Calculated properties

HSE06 ΔSCF on r2SCAN+rVV10 geometries predicts that hydroxylated α-Al2O3(0001), with 5.1 terminal OH and 5.1 bridging OH per nm² (remark: its calibration, in a metal, may not carry over) has an Al 2p3/2 binding energy (interior line, about 6 Å deep, referenced to the vacuum level, calibrated to one measured line) of 79.76 eV.